Relaxed structures from a DFT study of these cases:
- atomic C on the Ni/Si-terminated NiSi(010) surface; axes b < a < c, 1.7 C atoms/nm²
- subsurface interstitial C under the Ni/Si-terminated NiSi(010) surface; axes b < a < c, 1.7 C atoms/nm²
- inward diffusion of C at the Ni/Si-terminated NiSi(010) surface; axes b < a < c, 1.7 C atoms/nm²
- outward diffusion of C at the Ni/Si-terminated NiSi(010) surface; axes b < a < c, 1.7 C atoms/nm²
- the transition state for diffusion of C into the Ni/Si-terminated NiSi(010) surface; axes b < a < c, 1.7 C atoms/nm²

They can include metastable forms, forms that only their symmetry keeps from distorting, and reference structures, such as a clean host or a free molecule. Many lattices were held, and may come from another functional. Learned potentials proposed many of the starting structures, and made any amorphous part.

A slab (1 C, 28 Ni and 28 Si atoms), relaxed in rev-vdW-DF2 with the first 16 atoms held:
57
Lattice="7.6088 0 0 -0.6272 7.5829 0 0 0 23.6" pbc="T T F"
Ni 6.301 1.15 5.5
Ni 0.941 2.583 5.5
Si 3.208 2.787 5.5
Si 6.317 3.427 5.5
Ni 2.183 4.942 5.5
Ni 4.431 6.374 5.5
Si 6.699 6.578 5.5
Si 2.199 7.218 5.5
Si 4.782 0.365 7.181
Si 0.283 1.005 7.181
Ni 2.55 1.209 7.181
Ni 4.799 2.641 7.181
Si 0.664 4.156 7.181
Si 3.774 4.796 7.181
Ni 6.041 5 7.181
Ni 0.681 6.433 7.181
Si 3.188 2.786 8.83
Si 6.328 3.413 8.825
Si 6.687 6.592 8.832
Si 2.207 7.212 8.843
Ni 6.295 1.134 8.877
Ni 0.927 2.563 8.877
Ni 2.173 4.938 8.867
Ni 4.422 6.371 8.879
Ni 2.559 1.197 10.536
Ni 4.824 2.638 10.481
Si 0.634 4.171 10.508
Si 3.781 4.794 10.527
Ni 6.037 5.016 10.503
Ni 0.664 6.446 10.524
Si 4.804 0.366 10.57
Si 0.27 0.993 10.576
Ni 0.931 2.597 12.148
Si 3.217 2.788 12.11
Si 6.349 3.413 12.157
Ni 2.167 4.927 12.15
Si 6.664 6.553 12.21
Si 2.175 7.204 12.184
Ni 6.34 1.11 12.305
Ni 4.386 6.4 12.262
Ni 4.874 2.682 13.785
Si 3.769 4.708 13.805
Si 0.628 4.049 13.915
Ni 6.063 4.95 13.867
Ni 0.644 6.313 13.852
C 2.501 0.344 13.984
Si 4.533 0.436 13.966
Si 0.544 1.113 14.001
Ni 2.48 2.355 14.293
Ni 6.272 1.098 15.261
Ni 2.185 4.81 15.38
Ni 4.363 6.264 15.359
Si 6.599 6.67 15.375
Ni 0.577 2.735 15.727
Si 6.076 3.417 15.697
Si 2.194 7.082 15.723
Si 3.694 3.295 16.037

A slab (1 C, 28 Ni and 28 Si atoms), relaxed in rev-vdW-DF2 with the first 16 atoms held:
57
Lattice="7.6088 0 0 -0.6272 7.5829 0 0 0 23.6" pbc="T T F"
Ni 6.301 1.15 5.5
Ni 0.941 2.583 5.5
Si 3.208 2.787 5.5
Si 6.317 3.427 5.5
Ni 2.183 4.942 5.5
Ni 4.431 6.374 5.5
Si 6.699 6.578 5.5
Si 2.199 7.218 5.5
Si 4.782 0.365 7.181
Si 0.283 1.005 7.181
Ni 2.55 1.209 7.181
Ni 4.799 2.641 7.181
Si 0.664 4.156 7.181
Si 3.774 4.796 7.181
Ni 6.041 5 7.181
Ni 0.681 6.433 7.181
Si 3.19 2.792 8.835
Si 6.315 3.418 8.847
Si 6.677 6.577 8.834
Si 2.217 7.218 8.834
Ni 6.287 1.136 8.876
Ni 0.928 2.575 8.869
Ni 2.18 4.934 8.876
Ni 4.419 6.363 8.861
Si 4.756 0.349 10.545
Si 0.286 0.999 10.527
Ni 2.557 1.212 10.531
Ni 4.782 2.637 10.514
Si 0.655 4.15 10.534
Si 3.782 4.803 10.549
Ni 6.046 4.997 10.541
Ni 0.696 6.441 10.477
Si 6.334 3.354 12.149
Si 6.735 6.624 12.148
Ni 6.275 1.132 12.201
Ni 0.942 2.56 12.201
Si 3.215 2.799 12.219
Ni 2.16 4.944 12.187
Ni 4.405 6.395 12.224
Si 2.154 7.213 12.23
Ni 6.089 4.947 13.656
Ni 2.521 1.204 13.869
Si 0.667 4.168 13.867
Ni 0.59 6.463 13.948
Si 4.738 0.437 13.975
Si 0.204 0.985 13.952
Ni 4.739 2.724 13.985
Si 3.608 4.747 13.981
C 4.719 6.202 14.299
Ni 0.9 2.555 15.424
Ni 6.221 1.221 15.537
Ni 2.03 4.97 15.539
Si 6.317 6.432 15.538
Si 3.116 2.894 15.64
Si 6.426 3.549 15.564
Si 1.891 7.345 15.666
Ni 3.976 6.708 15.984

A slab (1 C, 28 Ni and 28 Si atoms), relaxed in rev-vdW-DF2 with the first 16 atoms held:
57
Lattice="7.6088 0 0 -0.6272 7.5829 0 0 0 23.6" pbc="T T F"
Ni 6.301 1.15 5.5
Ni 0.941 2.583 5.5
Si 3.208 2.787 5.5
Si 6.317 3.427 5.5
Ni 2.183 4.942 5.5
Ni 4.431 6.374 5.5
Si 6.699 6.578 5.5
Si 2.199 7.218 5.5
Si 4.782 0.365 7.181
Si 0.283 1.005 7.181
Ni 2.55 1.209 7.181
Ni 4.799 2.641 7.181
Si 0.664 4.156 7.181
Si 3.774 4.796 7.181
Ni 6.041 5 7.181
Ni 0.681 6.433 7.181
Si 3.199 2.785 8.842
Si 6.328 3.41 8.827
Si 6.68 6.592 8.825
Si 2.207 7.211 8.838
Ni 6.288 1.142 8.873
Ni 0.933 2.571 8.877
Ni 2.176 4.93 8.877
Ni 4.419 6.365 8.87
Si 4.76 0.373 10.527
Si 0.288 0.987 10.526
Ni 2.553 1.209 10.534
Ni 4.808 2.651 10.529
Si 0.639 4.153 10.529
Si 3.784 4.771 10.52
Ni 6.048 4.995 10.493
Ni 0.677 6.433 10.491
Ni 4.427 6.355 12.149
Ni 6.305 1.149 12.181
Ni 0.929 2.589 12.196
Si 3.214 2.787 12.213
Si 6.326 3.454 12.228
Ni 2.179 4.92 12.17
Si 6.701 6.551 12.177
Si 2.153 7.174 12.196
Si 4.722 0.406 13.769
Si 0.289 0.9 13.84
Ni 2.538 1.192 13.812
Ni 4.828 2.657 13.89
Si 0.7 4.161 13.904
Si 3.816 4.795 13.852
Ni 6.095 5.047 13.921
Ni 0.622 6.431 13.947
C 6.487 6.747 15.216
Ni 6.325 0.991 15.331
Ni 0.963 2.469 15.324
Ni 4.446 6.428 15.322
Ni 2.232 4.913 15.408
Si 2.316 7.171 15.429
Si 3.178 2.842 15.475
Si 6.471 3.276 15.513
Si 6.149 5.47 16.5

A slab (1 C, 28 Ni and 28 Si atoms), relaxed in rev-vdW-DF2 with the first 16 atoms held:
57
Lattice="7.6088 0 0 -0.6272 7.5829 0 0 0 23.6" pbc="T T F"
Ni 6.301 1.15 5.5
Ni 0.941 2.583 5.5
Si 3.208 2.787 5.5
Si 6.317 3.427 5.5
Ni 2.183 4.942 5.5
Ni 4.431 6.374 5.5
Si 6.699 6.578 5.5
Si 2.199 7.218 5.5
Si 4.782 0.365 7.181
Si 0.283 1.005 7.181
Ni 2.55 1.209 7.181
Ni 4.799 2.641 7.181
Si 0.664 4.156 7.181
Si 3.774 4.796 7.181
Ni 6.041 5 7.181
Ni 0.681 6.433 7.181
Ni 0.952 2.534 8.835
Si 6.657 6.598 8.821
Ni 6.262 1.157 8.872
Si 3.217 2.76 8.879
Si 6.301 3.422 8.857
Ni 2.202 4.934 8.88
Ni 4.406 6.381 8.894
Si 2.192 7.227 8.868
Si 0.641 4.128 10.382
Ni 0.636 6.475 10.445
Si 0.287 0.984 10.508
Si 3.786 4.803 10.542
Ni 6.061 5.002 10.548
Si 4.782 0.384 10.564
Ni 2.587 1.18 10.614
Ni 4.787 2.678 10.611
Ni 6.319 1.151 12.215
Ni 0.914 2.492 12.167
Ni 4.535 6.416 12.226
Si 3.134 2.912 12.262
Si 6.409 3.45 12.264
C 2.995 5.036 12.296
Si 6.798 6.634 12.306
Si 2.142 7 12.283
Ni 0.952 4.979 12.419
Ni 2.58 1.212 13.834
Ni 4.813 2.673 13.843
Si 4.792 0.4 13.892
Ni 6.146 5.013 13.938
Si 0.266 1.101 13.971
Si 3.876 4.801 14.003
Ni 0.655 6.587 14.245
Si 0.672 4.234 14.469
Ni 6.195 1.186 15.519
Ni 4.431 6.423 15.494
Si 3.207 2.824 15.558
Ni 0.927 2.438 15.665
Si 6.286 3.412 15.701
Ni 2.363 4.985 15.65
Si 6.61 6.786 15.723
Si 2.343 7.316 15.65

A slab (1 C, 28 Ni and 28 Si atoms), relaxed in rev-vdW-DF2 with the first 16 atoms held:
57
Lattice="7.6088 0 0 -0.6272 7.5829 0 0 0 23.6" pbc="T T F"
Ni 6.301 1.15 5.5
Ni 0.941 2.583 5.5
Si 3.208 2.787 5.5
Si 6.317 3.427 5.5
Ni 2.183 4.942 5.5
Ni 4.431 6.374 5.5
Si 6.699 6.578 5.5
Si 2.199 7.218 5.5
Si 4.782 0.365 7.181
Si 0.283 1.005 7.181
Ni 2.55 1.209 7.181
Ni 4.799 2.641 7.181
Si 0.664 4.156 7.181
Si 3.774 4.796 7.181
Ni 6.041 5 7.181
Ni 0.681 6.433 7.181
Si 6.308 3.427 8.85
Si 6.686 6.568 8.836
Ni 6.275 1.141 8.853
Ni 0.922 2.576 8.891
Si 3.193 2.76 8.857
Ni 2.186 4.94 8.862
Ni 4.424 6.365 8.88
Si 2.21 7.22 8.854
Si 0.231 0.939 10.503
Ni 2.571 1.176 10.542
Ni 4.813 2.639 10.539
Si 0.629 4.213 10.481
Si 3.775 4.779 10.528
Ni 0.687 6.444 10.526
Si 4.818 0.356 10.57
Ni 6.039 5.015 10.552
Ni 0.888 2.612 11.998
Si 6.329 3.389 12.211
Ni 2.236 4.89 12.238
Ni 4.455 6.366 12.238
Ni 6.335 1.097 12.302
Si 3.374 2.857 12.304
Si 6.775 6.571 12.291
Si 2.234 7.168 12.307
C 2.28 1.39 12.587
Si 0.617 1.046 13.823
Si 0.731 4.066 13.889
Ni 6.142 4.94 13.875
Ni 4.926 2.604 14.027
Si 3.858 4.739 13.957
Ni 0.79 6.341 13.968
Si 4.976 0.212 14.068
Ni 2.862 1.014 14.431
Ni 6.551 1.093 15.375
Ni 1.016 2.546 15.509
Ni 2.226 4.77 15.529
Si 6.496 3.42 15.622
Ni 4.636 6.12 15.595
Si 6.834 6.587 15.562
Si 3.31 2.83 15.704
Si 2.504 6.926 15.804

A slab (1 C, 28 Ni and 28 Si atoms), relaxed in rev-vdW-DF2 with the first 16 atoms held:
57
Lattice="7.6088 0 0 -0.6272 7.5829 0 0 0 23.6" pbc="T T F"
Ni 6.301 1.15 5.5
Ni 0.941 2.583 5.5
Si 3.208 2.787 5.5
Si 6.317 3.427 5.5
Ni 2.183 4.942 5.5
Ni 4.431 6.374 5.5
Si 6.699 6.578 5.5
Si 2.199 7.218 5.5
Si 4.782 0.365 7.181
Si 0.283 1.005 7.181
Ni 2.55 1.209 7.181
Ni 4.799 2.641 7.181
Si 0.664 4.156 7.181
Si 3.774 4.796 7.181
Ni 6.041 5 7.181
Ni 0.681 6.433 7.181
Si 6.316 3.416 8.845
Ni 2.194 4.906 8.849
Si 6.641 6.596 8.804
Si 2.247 7.244 8.816
Ni 6.271 1.146 8.887
Ni 0.934 2.551 8.878
Si 3.214 2.734 8.87
Ni 4.423 6.35 8.89
Ni 0.637 6.492 10.359
Si 0.289 0.976 10.541
Si 4.787 0.29 10.617
Ni 2.594 1.162 10.615
Ni 4.792 2.616 10.581
Si 0.585 3.963 10.635
Si 3.814 4.767 10.645
Ni 6.093 4.936 10.596
C 1.953 5.174 10.831
Si 2.191 6.924 12.173
Ni 6.346 1.046 12.251
Ni 0.975 2.424 12.32
Si 6.367 3.332 12.313
Ni 4.528 6.292 12.293
Si 6.798 6.495 12.263
Si 3.316 2.598 12.369
Ni 2.369 4.671 12.66
Ni 2.615 0.984 13.87
Si 4.899 0.225 14.01
Si 0.324 0.871 13.981
Ni 4.938 2.476 14.025
Ni 6.201 4.904 14.008
Ni 0.736 6.318 13.992
Si 0.698 3.985 14.062
Si 4.018 4.638 14.134
Ni 2.273 4.748 15.495
Ni 6.382 0.999 15.602
Ni 0.993 2.367 15.575
Si 3.237 2.599 15.567
Ni 4.532 6.258 15.612
Si 2.372 7.046 15.586
Si 6.469 3.278 15.724
Si 6.791 6.55 15.708

A slab (1 C, 28 Ni and 28 Si atoms), relaxed in rev-vdW-DF2 with the first 16 atoms held:
57
Lattice="7.6088 0 0 -0.6272 7.5829 0 0 0 23.6" pbc="T T F"
Ni 6.301 1.15 5.5
Ni 0.941 2.583 5.5
Si 3.208 2.787 5.5
Si 6.317 3.427 5.5
Ni 2.183 4.942 5.5
Ni 4.431 6.374 5.5
Si 6.699 6.578 5.5
Si 2.199 7.218 5.5
Si 4.782 0.365 7.181
Si 0.283 1.005 7.181
Ni 2.55 1.209 7.181
Ni 4.799 2.641 7.181
Si 0.664 4.156 7.181
Si 3.774 4.796 7.181
Ni 6.041 5 7.181
Ni 0.681 6.433 7.181
Si 3.2 2.791 8.842
Si 6.318 3.413 8.839
Si 6.68 6.586 8.825
Si 2.214 7.208 8.831
Ni 6.288 1.139 8.879
Ni 0.933 2.572 8.88
Ni 2.176 4.932 8.864
Ni 4.422 6.362 8.87
Si 4.77 0.36 10.542
Si 0.287 0.977 10.528
Ni 2.558 1.201 10.515
Ni 4.8 2.646 10.534
Si 0.638 4.167 10.516
Si 3.782 4.783 10.526
Ni 6.047 5.006 10.522
Ni 0.679 6.439 10.486
Ni 6.307 1.143 12.187
Ni 0.925 2.58 12.158
Si 3.188 2.799 12.19
Si 6.312 3.435 12.22
Ni 2.171 4.934 12.157
Ni 4.428 6.358 12.208
Si 6.702 6.563 12.208
Si 2.189 7.205 12.196
Si 4.748 0.373 13.837
Ni 4.783 2.642 13.839
Ni 0.696 6.446 13.832
Si 0.316 0.976 13.855
Ni 2.573 1.212 13.862
Si 0.673 4.166 13.86
Si 3.746 4.794 13.897
Ni 6.031 4.994 13.926
Ni 6.283 1.087 15.353
Ni 0.917 2.542 15.387
Ni 4.375 6.399 15.419
Si 3.163 2.873 15.487
Si 6.391 3.347 15.469
Ni 2.132 4.912 15.475
Si 6.678 6.609 15.617
Si 2.268 7.315 15.691
C 0.823 6.262 15.998
